First-principles data

* MoH2Cp2 adsorbed on Mo(321): rev-vdW-DF2 ΔZPVE on adsorption -0.22 eV, adsorbate net charge from Bader charge analysis -1.51 e, adsorption-induced work function change at a coverage of one adsorbate per 1.67 nm² -0.78 eV, largest harmonic frequency of the adsorbed species 3150 cm-1